First-principles data

At the DFT-PBE level, monoclinic HfO2 in P21/c (remark: doubtful: it includes the strain energy of another functional's geometry) shows a ΔH_f of -3.62 eV atom⁻¹. Experiment gives HfO2 (P21/c) a formation enthalpy of -1144.7 kJ/mol (monoclinic, 298 K).